Calculated properties

We ran mBEEF on SrCa<sub>2</sub>TeSe<sub>2</sub> (Cm) and found that its m<sub>h</sub>* (harmonic average over directions) is 0.476 m₀.
When Ba<sub>3</sub>Ga<sub>4</sub>O<sub>9</sub> (R-3m) is calculated with r2SCAN+rVV10 (remark: doubtful), the m<sub>h</sub>* (harmonic average over directions) is 1.503 m₀.
When RbNaLiSb (R3m) is calculated with r2SCAN (remark: doubtful), the m<sub>h</sub>* (harmonic average over directions) is 0.543 m₀.
We ran LDA on XeBr2 (I4/mmm) (remark: doubtful) and found that its m<sub>h</sub>* (harmonic average over directions) is 2.129 m₀.
When K2YBiTe4 (P2/m) is calculated with r2SCAN (remark: doubtful), the m<sub>h</sub>* (harmonic average over directions) is 0.624 m₀.
When Na2In2TeSe3 (C2) is calculated with r2SCAN, the m<sub>h</sub>* (harmonic average over directions) is 0.541 m₀.
We ran LDA on SrGeN<sub>2</sub> (I-42d) and found that its m<sub>h</sub>* (harmonic average over directions) is 0.891 m₀.
When BaSr2CaSe4 (P2/m) is calculated with rev-vdW-DF2, the m<sub>h</sub>* (harmonic average over directions) is 0.398 m₀, the arithmetic mean of the Voigt and Reuss shear moduli is 28.42 GPa, the E<sub>Hill</sub> is 69.97 GPa, the Voigt-Reuss-Hill Poisson ratio ν<sub>VRH</sub> is 0.231 and the longitudinal acoustic velocity (polycrystalline average) is 4.288 km/s.
When Ba<sub>2</sub>AgP (R3m) is calculated with LDA, the m<sub>h</sub>* (harmonic average over directions) is 0.739 m₀, the arithmetic mean of the Voigt and Reuss shear moduli is 13.83 GPa, the E<sub>Hill</sub> is 36.15 GPa, the C11 is 46.60 GPa and the C12 is 25.77 GPa.
When Na<sub>3</sub>SbS<sub>2</sub>Se<sub>2</sub> (Fmm2) is calculated with r2SCAN, the m<sub>h</sub>* (harmonic average over directions) is 0.830 m₀.
We ran r2SCAN on NaLi2SbBr6 (R-3) (remark: doubtful) and found that its m<sub>h</sub>* (harmonic average over directions) is 3.000 m₀.
We ran r2SCAN on Mg<sub>3</sub>Y<sub>2</sub>O<sub>6</sub> (R3m) (remark: doubtful) and found that its m<sub>h</sub>* (harmonic average over directions) is 4.078 m₀.
When Tl<sub>4</sub>H<sub>2</sub>SeSBr<sub>2</sub> (Pm) is calculated with PBEsol, the m<sub>h</sub>* (harmonic average over directions) is 0.476 m₀, the frequency of the highest optical mode at Γ in the computed cell is 2490 1/cm and the ΔH<sub>mix</sub> relative to Tl<sub>2</sub>HSBr (P21/m) and Tl<sub>2</sub>HSeBr (P21/m) is 1.000 meV atom⁻¹.
We ran PBEsol on AlIn<sub>3</sub>SnO<sub>8</sub> (Cm) (remark: doubtful) and found that its m<sub>h</sub>* (harmonic average over directions) is 2.087 m₀.
When ScAgF<sub>4</sub> (P4/mmm) is calculated with rev-vdW-DF2 (remark: doubtful), the m<sub>h</sub>* (harmonic average over directions) is 4.510 m₀.
We ran r2SCAN on La<sub>2</sub>Sn<sub>2</sub>S<sub>3</sub>OCl<sub>2</sub> (Pm) and found that its m<sub>h</sub>* (harmonic average over directions) is 1.466 m₀, its arithmetic mean of the Voigt and Reuss shear moduli is 8.10 GPa, its E<sub>Hill</sub> is 20.47 GPa, its Voigt-Reuss-Hill Poisson ratio ν<sub>VRH</sub> is 0.264 and its longitudinal acoustic velocity (polycrystalline average) is 2.538 km/s.
We ran r2SCAN on Cs<sub>2</sub>ZnGeTe<sub>4</sub> (I-42m) and found that its m<sub>h</sub>* (harmonic average over directions) is 0.558 m₀.
We ran r2SCAN on Cu2YGaSe4 (I-42m) and found that its m<sub>h</sub>* (harmonic average over directions) is 0.709 m₀.
When Hg<sub>2</sub>AsI<sub>2</sub> (P-1) is calculated with LDA, the m<sub>h</sub>* (harmonic average over directions) is 0.565 m₀.
We ran PBEsol on ScSO (Cmce) and found that its m<sub>h</sub>* (harmonic average over directions) is 0.451 m₀, its arithmetic mean of the Voigt and Reuss shear moduli is 54.96 GPa, its E<sub>Hill</sub> is 143.9 GPa, its Voigt-Reuss-Hill Poisson ratio ν<sub>VRH</sub> is 0.309 and its longitudinal acoustic velocity (polycrystalline average) is 7.280 km/s.
We ran r2SCAN on Ga<sub>3</sub>Al<sub>2</sub>P<sub>4</sub>Sb (R3m) and found that its m<sub>h</sub>* (harmonic average over directions) is 0.222 m₀.
When Au<sub>3</sub>TaSe<sub>2</sub>Te<sub>2</sub> (Cmm2) is calculated with r2SCAN, the m<sub>h</sub>* (harmonic average over directions) is 0.346 m₀.
We ran r2SCAN on Mg<sub>2</sub>SnGeP<sub>4</sub> (I-4) and found that its m<sub>h</sub>* (harmonic average over directions) is 0.336 m₀.
We ran PBEsol+D3 on MgZnSeTe (R3m) and found that its m<sub>h</sub>* (harmonic average over directions) is 0.249 m₀.
When ThSe<sub>2</sub>Cl<sub>2</sub> (C2/m) is calculated with N12 (remark: doubtful), the m<sub>h</sub>* (harmonic average over directions) is 1.291 m₀.
We ran r2SCAN+D3(BJ)-ATM on MgB2S4 (I4/m) and found that its m<sub>h</sub>* (harmonic average over directions) is 0.666 m₀.
We ran HSEsol on CuHg<sub>2</sub>GaTe<sub>4</sub> (I-42m) and found that its m<sub>h</sub>* (harmonic average over directions) is 0.108 m₀.
When Ge<sub>2</sub>BiNbO<sub>6</sub> (R3) is calculated with r2SCAN+rVV10, the m<sub>h</sub>* (harmonic average over directions) is 0.776 m₀.
We ran WC on NbIrPb (F-43m) (remark: doubtful) and found that its m<sub>h</sub>* (harmonic average over directions) is 0.709 m₀.
When RbAsSe3 (Immm) is calculated with HSE06 (remark: doubtful), the m<sub>h</sub>* (harmonic average over directions) is 0.868 m₀.
When AgBiSBr<sub>2</sub> (Cmcm) is calculated with r2SCAN, the m<sub>h</sub>* (harmonic average over directions) is 0.789 m₀, the arithmetic mean of the Voigt and Reuss shear moduli is 15.66 GPa, the E<sub>Hill</sub> is 41.35 GPa, the Voigt-Reuss-Hill Poisson ratio ν<sub>VRH</sub> is 0.321 and the longitudinal acoustic velocity (polycrystalline average) is 3.050 km/s.
When GaB<sub>2</sub>NP<sub>2</sub> (P3m1) is calculated with TASK, the m<sub>h</sub>* (harmonic average over directions) is 0.331 m₀.